Relaxed structures from a DFT study of C on O's site next to Ca on Zr's site in ZrO2 (P21/c); at a 3-fold site of O

They can include metastable forms, forms that only their symmetry keeps from distorting, and reference structures, such as a clean host or a free molecule. Many lattices were held, and may come from another functional. Learned potentials proposed many of the starting structures, and made any amorphous part.

A supercell with the defect (1 C, 1 Ca, 47 O and 23 Zr atoms, charge -1, net moment 1 μB), relaxed in r2SCAN:
72
Lattice="-6.0151 5.2249 5.2704 -6.0151 -5.2249 5.2704 3.43 0 10.5114" pbc="T T T"
O -3.405 0.987 3.425
Zr -1.799 -0.223 3.744
Zr -4.692 -2.856 4.169
Zr -4.703 2.401 4.189
O -2.995 -1.715 4.478
O -1.1 1.282 5.135
O -5.774 -1.277 5.386
O -0.632 -1.278 5.352
O -5.794 3.955 5.436
O -3.902 -3.595 6.09
O -3.885 1.663 6.073
Zr -2.18 -2.403 6.347
Zr -2.132 2.757 6.359
Zr -5.184 -4.995 6.826
Zr -5.1 0.182 6.797
Zr 0.087 0.201 6.793
O -3.386 -0.931 7.075
O -3.608 4.025 7.434
O -6.679 -3.899 7.769
O -6.702 1.323 7.776
O -1.54 1.313 7.764
O -6.23 -1.38 8
O -1.035 -1.353 7.999
O -6.3 3.885 8.009
O -4.337 -4.374 8.738
O -4.426 0.716 8.737
O -9.485 0.927 8.686
O 0.784 0.895 8.717
C -3.742 3.404 8.727
Zr 2.521 -0.212 8.948
Zr -7.803 -0.25 9.013
Zr -2.613 -0.238 8.998
Zr -5.607 2.33 9.344
Zr -5.507 -2.833 9.422
O -3.767 -1.788 9.697
O -9.04 -1.619 9.903
O -7.262 1.206 10.412
O -1.9 1.197 10.355
O -6.609 -1.289 10.607
O -1.466 -1.282 10.648
O -4.925 1.775 11.195
O 0.36 1.749 11.313
O -4.82 -3.415 11.368
Zr -3.049 -2.38 11.643
Ca -3.021 2.771 11.631
Zr -5.94 0.248 11.985
Zr -0.834 0.246 12.047
O 0.856 -0.895 12.348
O -4.191 -0.801 12.292
O -4.221 4.487 12.314
O -7.53 1.354 13.025
O -2.402 -3.869 13.053
O -2.32 1.267 13.146
O -7.037 -1.332 13.177
O -1.909 -1.367 13.281
O -1.838 3.945 13.366
O -5.212 0.898 13.928
Zr -3.474 -0.195 14.247
Zr -8.467 -0.106 14.298
Zr -6.448 -2.813 14.672
Zr -6.374 2.416 14.695
O -4.671 -1.731 14.951
O -4.666 3.49 14.968
O -2.833 -3.959 15.672
O -7.967 1.336 15.729
O -2.83 1.275 15.696
O -7.416 -1.183 15.818
O -5.624 1.695 16.576
Zr -3.944 -2.39 16.859
Zr -3.943 2.832 16.894
Zr -6.862 0.199 17.335
O -5.142 -0.922 17.639

A supercell with the defect (1 C, 1 Ca, 47 O and 23 Zr atoms, charge -1, net moment 1 μB), relaxed in HSE06:
72
Lattice="-6.0151 5.2249 5.2704 -6.0151 -5.2249 5.2704 3.43 0 10.5114" pbc="T T T"
O -3.396 0.995 3.411
Zr -1.803 -0.226 3.745
Zr -4.688 -2.86 4.171
Zr -4.698 2.397 4.189
O -3.005 -1.702 4.495
O -1.091 1.286 5.132
O -5.785 -1.278 5.393
O -0.644 -1.279 5.362
O -5.803 3.954 5.444
O -3.896 -3.609 6.066
O -3.874 1.648 6.053
Zr -2.184 -2.402 6.344
Zr -2.134 2.753 6.354
Zr -5.181 -4.989 6.827
Zr -5.095 0.182 6.795
Zr 0.09 0.206 6.801
O -3.396 -0.952 7.094
O -3.614 4.018 7.454
O -6.67 -3.9 7.765
O -6.691 1.32 7.769
O -1.53 1.316 7.759
O -6.242 -1.375 8.008
O -1.048 -1.35 8.01
O -6.312 3.884 8.014
O -4.321 -4.338 8.701
O -4.405 0.744 8.702
O -9.477 0.94 8.668
O 0.799 0.927 8.697
C -3.763 3.442 8.754
Zr 2.52 -0.214 8.947
Zr -7.813 -0.251 9.014
Zr -2.615 -0.24 8.997
Zr -5.611 2.319 9.338
Zr -5.502 -2.834 9.422
O -3.786 -1.756 9.724
O -9.046 -1.612 9.915
O -1.881 1.192 10.348
O -7.256 1.207 10.404
O -6.622 -1.293 10.615
O -1.478 -1.285 10.658
O -4.916 1.737 11.166
O -4.798 -3.448 11.338
O 0.372 1.734 11.301
Zr -3.05 -2.381 11.642
Ca -3.029 2.765 11.628
Zr -5.939 0.245 11.987
Zr -0.824 0.245 12.052
O -4.21 -0.833 12.322
O 0.844 -0.914 12.371
O -4.248 4.458 12.351
O -2.391 -3.877 13.043
O -7.516 1.354 13.015
O -2.307 1.256 13.144
O -7.051 -1.332 13.183
O -1.924 -1.373 13.289
O -1.847 3.947 13.377
O -5.196 0.922 13.907
Zr -3.475 -0.199 14.246
Zr -8.463 -0.102 14.293
Zr -6.443 -2.812 14.678
Zr -6.366 2.416 14.697
O -4.684 -1.708 14.98
O -4.68 3.515 14.996
O -2.823 -3.955 15.668
O -7.954 1.34 15.717
O -2.818 1.278 15.69
O -7.425 -1.177 15.821
O -5.612 1.679 16.558
Zr -3.949 -2.384 16.861
Zr -3.945 2.834 16.894
Zr -6.856 0.2 17.334
O -5.155 -0.939 17.661

A supercell with the defect (1 C, 1 Ca, 47 O and 23 Zr atoms, charge -1, net moment 1 μB), relaxed in PBEsol:
72
Lattice="-6.0151 5.2249 5.2704 -6.0151 -5.2249 5.2704 3.43 0 10.5114" pbc="T T T"
O -3.403 0.985 3.423
Zr -1.796 -0.229 3.744
Zr -4.695 -2.861 4.17
Zr -4.702 2.396 4.191
O -2.998 -1.713 4.481
O -1.096 1.282 5.139
O -5.778 -1.273 5.386
O -0.633 -1.276 5.351
O -5.799 3.961 5.433
O -3.903 -3.588 6.084
O -3.881 1.664 6.071
Zr -2.177 -2.396 6.343
Zr -2.127 2.756 6.36
Zr -5.193 -4.978 6.821
Zr -5.1 0.19 6.798
Zr 0.088 0.208 6.797
O -3.388 -0.933 7.079
O -3.614 4.036 7.424
O -6.682 -3.892 7.773
O -6.699 1.325 7.777
O -1.534 1.31 7.766
O -6.231 -1.376 8.003
O -1.037 -1.356 8
O -6.297 3.889 8.005
O -4.333 -4.368 8.727
O -4.41 0.73 8.727
O -9.483 0.927 8.686
O 0.79 0.906 8.713
C -3.755 3.41 8.688
Zr -7.801 -0.256 9.015
Zr -2.606 -0.246 8.998
Zr 2.521 -0.217 8.951
Zr -5.605 2.326 9.337
Zr -5.508 -2.839 9.425
O -3.774 -1.779 9.705
O -9.035 -1.628 9.9
O -7.264 1.205 10.414
O -1.896 1.194 10.358
O -6.609 -1.289 10.611
O -1.467 -1.283 10.65
O -4.92 1.769 11.183
O 0.364 1.747 11.311
O -4.807 -3.427 11.358
Zr -3.045 -2.373 11.643
Ca -3.019 2.77 11.638
Zr -5.946 0.256 11.984
Zr -0.831 0.251 12.051
O -4.2 -0.81 12.302
O -4.23 4.473 12.333
O 0.853 -0.9 12.356
O -7.528 1.355 13.025
O -2.401 -3.87 13.052
O -2.316 1.265 13.148
O -7.036 -1.332 13.178
O -1.913 -1.368 13.282
O -1.837 3.945 13.371
O -5.205 0.907 13.92
Zr -3.472 -0.202 14.248
Zr -8.461 -0.111 14.292
Zr -6.456 -2.817 14.674
Zr -6.376 2.407 14.698
O -4.681 -1.721 14.962
O -4.674 3.496 14.98
O -2.835 -3.954 15.673
O -7.965 1.334 15.728
O -2.827 1.277 15.697
O -7.425 -1.185 15.82
O -5.621 1.692 16.574
Zr -3.946 -2.378 16.86
Zr -3.941 2.837 16.892
Zr -6.866 0.205 17.337
O -5.147 -0.921 17.645

A supercell with the defect (1 C, 1 Ca, 47 O and 23 Zr atoms, charge -1, net moment 1 μB), relaxed in RPBE:
72
Lattice="-6.0151 5.2249 5.2704 -6.0151 -5.2249 5.2704 3.43 0 10.5114" pbc="T T T"
O -3.411 0.981 3.435
Zr -1.798 -0.225 3.743
Zr -4.695 -2.859 4.172
Zr -4.707 2.4 4.19
O -2.989 -1.725 4.464
O -1.106 1.28 5.135
O -0.621 -1.272 5.345
O -5.765 -1.273 5.383
O -5.786 3.959 5.434
O -3.908 -3.586 6.114
O -3.887 1.667 6.084
Zr -2.173 -2.399 6.348
Zr -2.124 2.756 6.356
Zr -5.19 -4.992 6.829
Zr -5.103 0.187 6.8
Zr 0.094 0.201 6.788
O -3.378 -0.918 7.061
O -3.609 4.021 7.431
O -6.69 -3.893 7.771
O -6.709 1.328 7.781
O -1.546 1.308 7.764
O -6.22 -1.383 7.996
O -1.02 -1.36 7.989
O -6.291 3.884 8.008
O -9.491 0.918 8.701
O 0.767 0.862 8.742
C -3.735 3.385 8.716
O -4.358 -4.409 8.775
O -4.432 0.702 8.768
Zr 2.522 -0.216 8.948
Zr -7.798 -0.251 9.011
Zr -2.607 -0.243 8.997
Zr -5.603 2.335 9.349
Zr -5.507 -2.836 9.421
O -3.747 -1.818 9.67
O -9.035 -1.625 9.892
O -7.275 1.203 10.418
O -1.916 1.199 10.358
O -6.598 -1.284 10.601
O -1.452 -1.28 10.641
O -4.947 1.812 11.225
O 0.347 1.769 11.327
O -4.84 -3.378 11.4
Zr -3.049 -2.375 11.646
Ca -3.021 2.775 11.626
Zr -5.943 0.253 11.983
Zr -0.838 0.253 12.045
O 0.868 -0.876 12.323
O -4.167 -0.764 12.257
O -4.193 4.518 12.279
O -7.549 1.35 13.033
O -2.413 -3.861 13.062
O -2.332 1.277 13.147
O -7.025 -1.335 13.17
O -1.894 -1.364 13.278
O -1.827 3.942 13.361
O -5.228 0.871 13.948
Zr -3.47 -0.196 14.247
Zr -8.471 -0.117 14.305
Zr -6.455 -2.816 14.664
Zr -6.38 2.407 14.694
O -4.655 -1.757 14.917
O -4.647 3.458 14.936
O -2.844 -3.963 15.676
O -7.981 1.328 15.74
O -2.84 1.271 15.701
O -7.406 -1.188 15.817
O -5.636 1.712 16.594
Zr -3.944 -2.386 16.854
Zr -3.943 2.834 16.894
Zr -6.869 0.202 17.337
O -5.13 -0.902 17.616
